Computed values

r2SCAN ΔSCF on r2SCAN+rVV10 geometries run on α-cristobalite SiO2(101) with 4.9 single silanols per nm², C atom (in C7H10HfN; bonded to H, 2 C and Hf; one of 5 alike) of the adsorbed product of the step O-Hf(C5H5)(NMe2)2* → O-Hf(C5H5)(NMeCH2)* + HNMe2 (earlier: HfCp(NMe2)3 binds at O-H and loses NMe2 as HNMe2), coverage 0.61 per nm² (remark: not checked against measurements; the product may have lower forms) finished: C 1s core-level shift with respect to C bound to H, 2 C and Hf in gas-phase CpHf(NMe2)3 = -0.04 eV, initial-state part of the C 1s shift (relative to C bonded to H, 2 C and Hf in gaseous HfCp(NMe2)3) = 0.45 eV, final-state (screening) part of the C 1s shift (relative to C bonded to H, 2 C and Hf in gaseous HfCp(NMe2)3) = -0.49 eV